Simulation summary

Task: estimate the DFT (PBEsol) result for the band of the antisymmetric C-H stretch of CH3 bonded to N (the highest in wavenumber of 3 such; one mode per cell) at the reacting site after the step O-H* + Mo(NtBu)2(NMe2)2 → O-Mo(NtBu)2(NMe2)* + HNMe2 on OH-terminated α-cristobalite SiO₂(101) with 4.9 single Si-OH groups per nm² (cell covering 1.6 square nanometres) (remark: the product may have lower forms).
Answer: average length of the stretching bonds 1.100 Å

Task: estimate the r2SCAN+rVV10 result for the band of the symmetric Si-H stretch of SiH2 bonded to two Si (one mode per cell) at the reacting site after the step Si2H6(g) → Si2H5* + H* (at an adatom and the nearest rest atom (bare Si and bare Si)) on clean Si(111)-2×2 with adatoms (cell covering 1.5 square nanometres) (remark: the product may have lower forms).
Answer: average length of the stretching bonds 1.491 Å and longitudinal Cartesian force constant between the bonded atoms 16.1 eV/Å²